wurtzite GaN (space group P63mc), Mg on Ga's site next to a vacancy of N, charge +1, spin 1/2, about Cs symmetry, nucleus: Ga with 4 N at 1.93 to 2.00 Å, 6.25 Å from the atom with the most spin by DD-PBE0 on HSE06 geometries (remark: this charge is never the stable one) -> quadrupole coupling eQVzz/h of ⁶⁹Ga 14.9 MHz, net spin on the atom (in its Voronoi cell) 0.004 electrons